First-principles data

[DFT-LDA] TiSSe (No. 7) (remark: doubtful: it includes the strain energy of another functional's geometry): energy relative to the ordered I212121 structure = 0.002 meV per atom
[hybrid DFT (HSE06)] CdGePSb (No. 9), ordered, space group P1, 67% unlike pairs (remark: doubtful: it includes the strain energy of another functional's geometry): energy relative to the ordered I212121 structure = -28.32 meV per atom
[DFT (r2SCAN)] CuAlSSe (No. 9), ordered, space group P1, 67% unlike pairs: energy relative to the ordered I212121 structure = -3.716 meV per atom
[ωB97X] MgSiAsP (No. 9), ordered, space group P1, 67% unlike pairs (remark: doubtful: it includes the strain energy of another functional's geometry): energy relative to the ordered I212121 structure = -3.101 meV per atom
[MS2] CuAlSTe (No. 40) (remark: doubtful: it includes the strain energy of another functional's geometry): energy relative to the ordered I212121 structure = 41.94 meV per atom
[SG4] CdSnAsP (Ama2), C2 order with 58% unlike pairs (remark: doubtful: it includes the strain energy of another functional's geometry): energy relative to the ordered I212121 structure = 2.482 meV per atom
[DFT (PBEsol)] AgAlSTe (No. 5), ordered C2 structure: energy relative to the ordered I212121 structure = 6.302 meV per atom